When orthorhombic intermetallic NiCu4Zn3 (space group Immm) is calculated with r2SCAN, the interband part of Im ε(ω) at a photon energy of 0.5 eV is 81, the interband part of Im ε(ω) at a photon energy of 0.75 eV is 39, the interband part of Im ε(ω) at a photon energy of 1 eV is 29, the interband part of Im ε(ω) at a photon energy of 1.25 eV is 21, the interband part of Im ε(ω) at a photon energy of 1.5 eV is 14 and the interband part of Im ε(ω) at a photon energy of 2 eV is 12.
When Ta2NbMn9 (space group P1) is calculated with r2SCAN, the C45 is 2.5 GPa, the C46 is 0.9 GPa and the C56 is 1.5 GPa.
We ran r2SCAN on monoclinic intermetallic Ca8Rh2Cu (space group Cm) and found that its ΔHf is -0.17 eV/atom.
We ran r2SCAN on rhombohedral intermetallic Y4CuAg2Zn (space group R-3m) and found that its volume per atom is 22.8 Å3/atom.
When monoclinic Bi5In2O12 (bismuth indium oxide) (space group C2/m) is calculated with r2SCAN, the first-neighbor distance r(In–O) is 2.13 Å and the first-neighbor distance r(Bi–O) is 2.15 Å.
We ran r2SCAN on cubic Sr2OsH6 (strontium osmium hydride) (space group Fm-3m) and found that its E above hull is 0.0 meV atom⁻¹, its cohesive energy (E_coh) is 3.55 eV/atom, its theoretical density is 5.58 g/cm3 and its formation energy per atom including spin-orbit coupling is -0.684 eV/atom.
We ran r2SCAN+U+rVV10 on triclinic TlMoCl5 (thallium molybdenum chloride) (space group P-1) and found that its effective density of states in the valence band at 300 K is 8.6e+19 per cm³, its spacing between the uppermost valence band and the next one of like spin is 0.01 eV and its energy offset to the valence-band maximum of the other spin channel is 0.69 eV.
We ran r2SCAN on cubic intermetallic GaAlSn (space group F-43m) and found that its first-neighbor distance r(Al–Sn) is 2.82 Å and its first-neighbor distance r(Ga–Al) is 2.82 Å.
We ran r2SCAN on ZnSbF5 (space group Cc) and found that its C11 is 39.9 GPa, its C12 is 1.5 GPa, its C13 is 12.8 GPa, its C22 is 40.6 GPa, its C23 is 12.6 GPa and its C33 is 35.8 GPa.
When cubic Sc4P3S (space group Pm-3m) is calculated with r2SCAN, the volume per atom is 18.5 Å3/atom.
When tetragonal intermetallic TiRhIn (space group P4/mmm) is calculated with r2SCAN, the 5p-projected electron count per In site in the occupied bands is 2.3 and the mean energy of the filled indium 5p states measured from the Fermi level is -3.64 eV.
When orthorhombic RbRa2BiO5 (rubidium radium bismuth oxide) (space group Immm) is calculated with r2SCAN shifted to the HSE06 gap, the computed onset–gap separation (E_onset − E_gap) is 0.40 eV, the lowest photon energy with direct absorption coefficient α_dir ≥ 10 μm⁻¹ is 3.48 eV, the absorption coefficient at 589 nm from direct transitions is 0.00 per μm and the ideal PCE at 0.5 μm absorber thickness (direct transitions only) is 4.3 %.
We ran r2SCAN+rVV10 on ZnInAlTe3Se (space group P1) and found that its hydrostatic pressure coefficient of the energy gap is -62.3 meV/GPa, its computed dE_g/d ln V is 2.23 eV and its bulk modulus −V(∂P/∂V) is 35.8 GPa.
We ran r2SCAN+U+rVV10 on orthorhombic BaMnO2At (space group Cmcm) and found that its 5p-projected electron count per Ba site in the occupied bands is 5.9, its occupied Ba 5p band centre relative to the VBM is -11.61 eV, its 3d-projected electron count per Mn site in the occupied bands is 5.0, its occupied Mn 3d band centre relative to the VBM is -3.73 eV, its 2p-projected electron count per O site in the occupied bands is 5.2 and its occupied O 2p band centre relative to the VBM is -2.96 eV.
When monoclinic intermetallic Ni6Rh2Pt (space group C2/m) is calculated with HSE06, the computed energy gap is 0.00 eV.
When hexagonal intermetallic Y3Mg3Pt2Cu (space group P-62m) is calculated with r2SCAN, the ⟨q_Bader⟩(Y) is 1.62 e, the ⟨q_Bader⟩(Mg) is 1.35 e, the ⟨q_Bader⟩(Pt) is -2.92 e and the ⟨q_Bader⟩(Cu) is -3.05 e.